DFT results

Task: estimate the transition-state theory on RPBE//r²SCAN+rVV10 result for the reaction O-SiH3* + tBuOH → O-SiH2(OtBu)* + H2 (co-reactant's ligand exchange; following O-H* + SiH3(NiPr2) → O-SiH3* + HNiPr2; the grafted Si is bonded to one O of the surface) on α-cristobalite SiO$_{2}$(101) at a hydroxyl coverage of 4.9 nm⁻² (one OH per silanol Si) (simulation cell of area 1.63 nm²) (remark: r2SCAN+rVV10 missed its lab check on barriers; a higher saddle may lie on the way).
Answer: log10 of the first-order rate constant in s⁻¹ for barrier crossing from the adsorbed state at 100 °C -11.9, log10 of the first-order rate constant in s⁻¹ for barrier crossing from the adsorbed state at 200 °C -7.1, log10 of the first-order rate constant in s⁻¹ for barrier crossing from the adsorbed state at 300 °C -4.0 and log10 of the first-order rate constant in s⁻¹ for barrier crossing from the adsorbed state at 400 °C -1.7